First-principles data

According to r²SCAN, NaTa3O8 (space group Ibam, no. 72) has a formation enthalpy of -3.02 eV atom⁻¹.
According to r²SCAN, the ZrTi2(0001) surface (space group P6/mmm, no. 191) has a specific surface energy of 1.97 J/m^2.
At the revTPSS level, rock-salt TiN (space group Fm-3m) shows a density of 5.43 g/cm^3 and a density of states at the Fermi energy of 0.40 per eV per atom. As measured, it has a density of 5.39 g/cm³.
At the r²SCAN level, Pa3Ge (space group Pm-3m, no. 221) shows a bulk elastic modulus of 114 GPa.
According to HSE, wurtz-stannite Ag2ZnSiS4 has a magnetization M of 0.00 μB per atom.
At the r²SCAN level, Na2ZnGeO4 (space group Pc, no. 7) shows a shear elastic modulus of 30 GPa and a Young modulus of 79 GPa.
At the r2SCAN+rVV10 level, Ga8Sb7As (space group F-43m, no. 216) shows a shear elastic modulus of 36 GPa and a Young modulus of 88 GPa.
According to r²SCAN, neutral v_{N} in Hf4NbN4 (space group I4/m, no. 87) has a change in total cell magnetization due to one vacancy of 0.00 μB.